* VCoRuSi (F-43m): DFT (r2SCAN) magnetization M 0.5 Bohr magnetons per atom
* La11Mn4Ge6 (C2/m): DFT (r2SCAN) magnetization M 0.0 Bohr magnetons per atom
* V2CrMn (F-43m): DFT (r2SCAN) magnetization M 0.1 Bohr magnetons per atom
* Y3ScSb2 (Immm): r2SCAN+rVV10 magnetization M 0.4 Bohr magnetons per atom
* CsCuAuS2 (Cmme): r2SCAN+rVV10 magnetization M 0.0 Bohr magnetons per atom
* Ta4Nb3V (P4/mmm): DFT (r2SCAN) magnetization M 0.0 Bohr magnetons per atom
* Pd4Pt3Ag (C2/m): DFT (r2SCAN) magnetization M 0.3 Bohr magnetons per atom
* Ti6ZnAl3 (P21/m): DFT (r2SCAN) magnetization M 0.0 Bohr magnetons per atom
* Sr2MnPt3Ga4 (P-4m2): DFT (r2SCAN) magnetization M 0.0 Bohr magnetons per atom
* Hf2CoIr (P4/mmm): DFT (r2SCAN) magnetization M 0.0 Bohr magnetons per atom
* Ag2CuCdCl6 (P1): r2SCAN+U magnetization M 0.0 Bohr magnetons per atom
* K2CoF6 (Fm-3m): r2SCAN+U magnetization M 0.1 Bohr magnetons per atom